Calculations on Nb on the Hf site in HfZr$_3$WC$_5$ [R3m] (substituted fraction x = 1/4) with r²SCAN (remark: doubtful: the cells may differ in a second way, such as a distortion that only some of them made, so their differences needn't come from the stated change) yield a near-Fermi-level density of states (DOS, window half-width ≈ 0.4 eV) of 0.194 states/eV per atom. With HSE06, we obtain for Sn on the Ga site (site 2 of 2) in MgScIr$_4$Ga$_2$ [P4/mmm] (Sn doping level: 12.5%) a near-Fermi-level density of states (DOS, window half-width ≈ 0.4 eV) of 0.128 states/eV per atom. With r²SCAN, we obtain for Mo$_2$S$_3$ [P2$_1$/m] a near-Fermi-level density of states (DOS, window half-width ≈ 0.4 eV) of 0.379 states/eV per atom. With SCAN+rVV10, we obtain for Ti$_4$Mo$_5$ [Fmmm] a near-Fermi-level density of states (DOS, window half-width ≈ 0.4 eV) of 1.163 states/eV per atom. Calculations on Mn$_3$Fe$_5$ [Pmm2] with PBEsol+SOC yield a near-Fermi-level density of states (DOS, window half-width ≈ 0.4 eV) of 1.249 states/eV per atom and a maximum local spin moment of 0.006 μB. Calculations on Ti$_2$Ge [P4/nmm] with HSE06 yield a near-Fermi-level density of states (DOS, window half-width ≈ 0.4 eV) of 0.658 states/eV per atom. With r²SCAN, we obtain for H on the O site in corundum-type Ti$_2$O$_3$ [R-3c] (H doping level: 4.17%) (remark: doubtful: the average over energy may be far from the value at the Fermi level itself, and can even change the other way) a near-Fermi-level density of states (DOS, window half-width ≈ 0.4 eV) of 0.453 states/eV per atom. With r²SCAN, we obtain for a neutral Mg monovacancy (next to 1 Au, 6 Mg and 3 Rh) in Mg$_8$Rh$_2$Au [P-1] (33-atom simulation cell) a near-Fermi-level density of states (DOS, window half-width ≈ 0.4 eV) of 0.377 states/eV per atom. Calculations on Hf$_2$GaC [R3m] with GGA-PBEsol yield a near-Fermi-level density of states (DOS, window half-width ≈ 0.4 eV) of 0.338 states/eV per atom. Calculations on MgPtAgGa [F-43m] with GGA-PBEsol (remark: doubtful) yield a near-Fermi-level density of states (DOS, window half-width ≈ 0.4 eV) of 0.322 states/eV per atom. With r²SCAN+rVV10, we obtain for Co on the Ni site (4-fold site) in CaLa$_2$Ni$_4$Ga$_2$ [C2/m] (substituted fraction x = 1/12) a near-Fermi-level density of states (DOS, window half-width ≈ 0.4 eV) of 0.655 states/eV per atom. Calculations on LaN$_2$ [I4/mmm] with GGA-PBEsol yield a near-Fermi-level density of states (DOS, window half-width ≈ 0.4 eV) of 0.576 states/eV per atom. Calculations on MgLa$_2$YO [P4/mmm] with r²SCAN yield a near-Fermi-level density of states (DOS, window half-width ≈ 0.4 eV) of 0.804 states/eV per atom. With GGA-PBEsol, we obtain for Be on the Ru site in RuO$_2$ [Pa-3] (substituted fraction x = 1/8) a near-Fermi-level density of states (DOS, window half-width ≈ 0.4 eV) of 0.536 states/eV per atom. With optPBE-vdW, we obtain for Nb$_{14}$WRh [Cmmm] a near-Fermi-level density of states (DOS, window half-width ≈ 0.4 eV) of 1.084 states/eV per atom. With r²SCAN, we obtain for a neutral Pd-on-Rh antisite (next to 4 Pd, 6 Rh and 2 Ru) in RuRh5Pd2 [I4/mmm] (32-atom cell) a near-Fermi-level density of states (DOS, window half-width ≈ 0.4 eV) of 1.254 states/eV per atom. With r²SCAN+D3(BJ)-ATM, we obtain for a neutral H interstitial defect in Sc$_3$InS [Pm-3m] (40-atom simulation cell) a near-Fermi-level density of states (DOS, window half-width ≈ 0.4 eV) of 0.561 states/eV per atom. Calculations on Mg11InY16Ga4 [I4/mmm] with GGA-PBEsol yield a near-Fermi-level density of states (DOS, window half-width ≈ 0.4 eV) of 0.874 states/eV per atom. Calculations on MgSc$_2$CSb [P4/mmm] with MS-PBEl yield a near-Fermi-level density of states (DOS, window half-width ≈ 0.4 eV) of 0.445 states/eV per atom. Calculations on Nb$_3$CN$_2$ [R32] with MVS yield a near-Fermi-level density of states (DOS, window half-width ≈ 0.4 eV) of 0.351 states/eV per atom. With WC, we obtain for Hg substituting for Ga in LaRh3Ga2 [P6/mmm] (5.56% Hg) (remark: doubtful) a near-Fermi-level density of states (DOS, window half-width ≈ 0.4 eV) of 0.497 states/eV per atom. Calculations on Zr on the Nb site in Nb$_2$Ni [I4/mcm] (substituted fraction x = 1/16) with r²SCAN yield a near-Fermi-level density of states (DOS, window half-width ≈ 0.4 eV) of 0.999 states/eV per atom. With SG4, we obtain for the neutral Bi self-interstitial in CuHf$_2$Bi$_3$ [P-4m2] (24-atom simulation cell) a near-Fermi-level density of states (DOS, window half-width ≈ 0.4 eV) of 0.464 states/eV per atom. Calculations on Mg on the Al site in γ-TiAl [P4/mmm] (Mg doping level: 6.25%) with OFR2 yield a near-Fermi-level density of states (DOS, window half-width ≈ 0.4 eV) of 0.888 states/eV per atom. With HSE06, we obtain for Ta substituting for Nb in Nb3In [Pm-3n] (1 in 24) (remark: doubtful: the cells may differ in a second way, such as a distortion that only some of them made, so their differences needn't come from the stated change) a near-Fermi-level density of states (DOS, window half-width ≈ 0.4 eV) of 0.862 states/eV per atom. Calculations on Cl on the S site (next to 3 Cu and 1 Ge) in Cu$_2$GeS$_3$ [Imm2] (substituted fraction x = 1/15) with LDA yield a near-Fermi-level density of states (DOS, window half-width ≈ 0.4 eV) of 0.226 states/eV per atom. With r²SCAN, we obtain for Mg$_2$Fe$_3$Sn [R-3m] a near-Fermi-level density of states (DOS, window half-width ≈ 0.4 eV) of 0.700 states/eV per atom, a spin polarization near the Fermi level of -51.87 % and a maximum local spin moment of 2.588 μB. With AM05, we obtain for Cl on the Ni site (site 2 of 2) in La$_4$Ni$_3$O$_8$ [I4/mmm] (substituted fraction x = 1/6) a near-Fermi-level density of states (DOS, window half-width ≈ 0.4 eV) of 0.613 states/eV per atom, a spin polarization near the Fermi level of -39.42 %, a total spin moment m$_s$ of the cell of 3.159 μB and a maximum local spin moment of 1.063 μB. Calculations on Br substituting for Se (site 3 of 4) in Pt5Se8Te2 [P-3m1] (1 in 24) with WC yield a near-Fermi-level density of states (DOS, window half-width ≈ 0.4 eV) of 0.316 states/eV per atom. With HSE06, we obtain for N on the B site in ThRh$_2$B$_2$C [I4/mmm] (substituted fraction x = 1/10) a near-Fermi-level density of states (DOS, window half-width ≈ 0.4 eV) of 0.185 states/eV per atom. With OFR2, we obtain for Ga substituting for In in NbVInC [P-3m1] (25% Ga) a near-Fermi-level density of states (DOS, window half-width ≈ 0.4 eV) of 0.567 states/eV per atom. With GGA-PBEsol, we obtain for In on the Ga site (next to 2 Co and 3 Ga) in LaCoGa$_6$ [P4/mmm] (substituted fraction x = 1/24) a near-Fermi-level density of states (DOS, window half-width ≈ 0.4 eV) of 0.412 states/eV per atom.